Calculated properties

* MoSeTe/SnS2 heterobilayer: r2SCAN+rVV10 with HSE06 band edges (remark: unreliable, as it has next to no gap; this method failed a lab check: barrier for holes) VBM of SnS2 relative to MoSeTe -2.256 eV
* La3In on a ZnO (10-10) substrate: r²SCAN interface energy -5.50 J m-2
* W3Cd on amorphous ZrO2: r2SCAN with HSE06 band edges (remark: a learned potential made the glass; doubtful) Schottky barrier to the valence band 3.971 eV
* Pt(311) contact on GaN(10-10) with N replaced by Se at the interface, 2.02·10¹⁴ at./cm²: r²SCAN (remark: a lone dopant may differ; an idealized interface; this method failed its lab check on Si and Ge) ΔφBn, doped minus clean interface -0.56 eV
* tetragonal MoO2 (001) contact to tetragonal PtS (101): r2SCAN+rVV10 with HSE06 band edges (remark: this method failed a lab check: a barrier's change between two metals on one substrate) Schottky barrier to the conduction band 0.90 eV, Schottky barrier to the valence band 0.67 eV
* Sb (0001)–Mg2SiO4 (100) interface: r2SCAN+rVV10 (remark: this method failed a lab check: a work of adhesion's change between two substrates) work of separation 0.38 J m-2, Wad (capped at 2γ_metal) 0.38 J m-2, contact angle 74 deg
* Pm-3m PrMg(111) on P63/mmc Pm(0001): r2SCAN+rVV10 work of separation 1.84 J m-2, shortest nearest-neighbor distance across the interface 3.09 Å, work function of PrMg minus that of Pm -0.87 eV
* junction between InAs1−xPx (x = 0.625) and InxAl1−xAs (x = 0.8125), coherently strained to (110)-oriented AlSb: HSE06+SOC CBM of In0.8125Al0.1875As relative to InAs0.375P0.625 0.013 eV, VBM of InAs0.375P0.625 relative to In0.8125Al0.1875As -0.102 eV, calculated band gap Eg of InAs0.375P0.625 0.421 eV, calculated band gap Eg of In0.8125Al0.1875As 0.333 eV
* Os (0001)–Nb2O5 (110) interface: r2SCAN+rVV10 (remark: this method failed a lab check: a work of adhesion's change between two substrates) work of separation 1.34 J m-2, Wad (capped at 2γ_metal) 1.34 J m-2, contact angle 129 deg
* Ccce AuSn4(001) on P-4m2 InGaP2(100) [zincblende (110)]: r2SCAN+rVV10 shortest nearest-neighbor distance across the interface 2.56 Å, interface dipole barrier -0.47 eV
* PtSeTe/WSi2N4 heterobilayer: HSE06 with r2SCAN's spin-orbit shift calculated band gap Eg of WSi2N4 2.730 eV, calculated band gap Eg of PtSeTe 1.131 eV
* NiGe(212)/Ge(001), Cl interstitial at the interface, 1.55·10¹⁴ at./cm²: r²SCAN (remark: another sort of site lies lower; the Fermi level reaches a band edge; an idealized interface; this method failed its lab check) barrier height for electrons (ΦB,n) 0.24 eV, Schottky barrier height for holes 0.12 eV
* AlB2-type YbSi2 (10-11)/cubic AlAs (110) interface: r2SCAN+rVV10 shortest nearest-neighbor distance across the interface 2.58 Å, interface dipole barrier -0.79 eV
* Ag (100)/α-In2Se3 monolayer (tetrahedral In down) junction: r2SCAN+rVV10 with HSE06 band edges (remark: this method failed a lab check: a barrier's change between two contacts, against spectra) Schottky barrier to the conduction band 0.098 eV, Schottky barrier to the valence band 1.44 eV
* orthorhombic Ba2ZnBi2 (010) on orthorhombic Si2CN4 (100): r2SCAN+rVV10 with HSE06 band edges VBM of Ba2ZnBi2 relative to Si2CN4 3.93 eV, CBM of Ba2ZnBi2 relative to Si2CN4 -1.81 eV
* orthorhombic W2C (101)/rhombohedral Y2C (0001) interface: r2SCAN+rVV10 work of separation 3.33 J m-2, shortest nearest-neighbor distance across the interface 2.23 Å, work function of W2C minus that of Y2C 0.25 eV
* F-43m GaP(110) on Fd-3m Ge(110): r2SCAN+rVV10 with HSE06 band edges VBM of GaP relative to Ge -1.11 eV, CBM of GaP relative to Ge 0.43 eV [observed: the interface of Ge with GaP: valence band offset 0.8 eV (Ge's edge is the higher, photoemission), conduction band offset 0.77 eV (GaP's edge is the higher, (110) face, amorphous Ge on GaP(110), photoemission)]
* cubic ScPdSb (110)/tetragonal RbAgO (101) interface: r2SCAN+rVV10 work of separation 1.23 J m-2, shortest nearest-neighbor distance across the interface 1.92 Å, interface dipole barrier 2.84 eV
* NbN on ZnO(000-1): r2SCAN with HSE06 band edges (remark: this method failed its lab check) Schottky barrier to the conduction band 0.21 eV, Schottky barrier to the valence band 2.29 eV
* tetragonal ZnSnAs2 (110) on tetragonal CdSnAs2 (110): HSE06 (remark: not checked against measurements) VBM of ZnSnAs2 relative to CdSnAs2 0.01 eV, CBM of ZnSnAs2 relative to CdSnAs2 0.48 eV
* InSe on PtSSe: r2SCAN+rVV10 with HSE06 band edges (remark: this method failed a lab check: barrier for holes) VBM of PtSSe relative to InSe 0.447 eV
* P-3m1 HfS2(0001) on I-4 InPS4(100): r2SCAN+rVV10 work of separation 0.15 J m-2, shortest nearest-neighbor distance across the interface 3.33 Å, interface dipole barrier 0.09 eV
* orthorhombic PdS2 (001) on rhombohedral SrCN2 (01-12): r2SCAN+rVV10 with HSE06 band edges VBM of PdS2 relative to SrCN2 0.26 eV, CBM of PdS2 relative to SrCN2 -3.25 eV
* P42/nmc ZrO2(001) on Fd-3m C(100): r2SCAN+rVV10 with HSE06 band edges VBM of ZrO2 relative to C -3.83 eV, CBM of ZrO2 relative to C -3.44 eV
* LaH2 on an InP (110) substrate: r²SCAN interface energy -0.77 J m-2
* zinc-blende BeTe (110) on cubic GaAs (110): r2SCAN+rVV10 with HSE06 band edges VBM of BeTe relative to GaAs -0.35 eV, CBM of BeTe relative to GaAs 0.72 eV
* Ca (001)–TiC (001) interface: r2SCAN+rVV10 work of separation 1.47 J m-2, Wad (capped at 2γ_metal) 1.10 J m-2, contact angle 0 deg, interfacial distance 2.41 Å
* junction between SrSnxTi1−xO3 (x = 0.5) and KTaxNb1−xO3 (x = 0.75), coherently strained to (001)-oriented SrSn0.5Ti0.5O3: a dielectric-dependent hybrid+SOC (remark: this method failed a lab check: barrier for electrons) CBM of KTa0.75Nb0.25O3 relative to SrSn0.5Ti0.5O3 -1.515 eV
* interstitial copper at the interface between C49-TiSi2(021) and Si(110), 1.19·10¹⁴ at./cm²: HSE06 (remark: another sort of site lies lower; an idealized interface; the same calculation in r2SCAN failed its lab check) barrier height for electrons (ΦB,n) 0.44 eV, Schottky barrier height for holes 0.71 eV
* F-43m AlP(110) on F-43m SiGe(110): r2SCAN+rVV10 with dielectric-dependent hybrid r2SCAN band edges (remark: not checked against measurements) VBM of AlP relative to SiGe -1.73 eV, CBM of AlP relative to SiGe -0.20 eV
* MAX-phase V2GaC (0001) contact to SiC (110) [F-43m]: r2SCAN+rVV10 with HSE06 band edges (remark: this method failed a lab check: a barrier's change between two metals on one substrate) Schottky barrier to the conduction band 0.34 eV, Schottky barrier to the valence band 1.88 eV
* monoclinic HfO2 (11-1) on orthorhombic Ag2GeS3 (100): r2SCAN+rVV10 with HSE06 band edges VBM of HfO2 relative to Ag2GeS3 -1.93 eV, CBM of HfO2 relative to Ag2GeS3 2.11 eV